Calculated properties

According to r2SCAN, C-doped AlN (P63mc, 1.39% of Al sites substituted, 6.7×10²⁰ cm⁻³) (periodic array of neutral dopants, at the undoped r2SCAN lattice, site symmetry m, no spin-orbit coupling) (remark: not checked against measurements; another form is close in energy, and other methods may prefer it) has a net magnetisation per impurity atom of 1 μB, a C magnetic moment of 0.46 μB and a contribution of C's neighbours to the magnetic moment of 0.01 μB. According to r2SCAN, W diffusion along the coincidence interface of Ir(111) with Si-terminated 3C-SiC(111) (matched at 4:3 surface cells, rotated by 30°, SiC strained by 1.9% and 1.9%) (remark: this method missed its lab check; an idealized interface) has a solute segregation energy from the preferred site in bulk iridium (negative for binding) of -0.05 eV.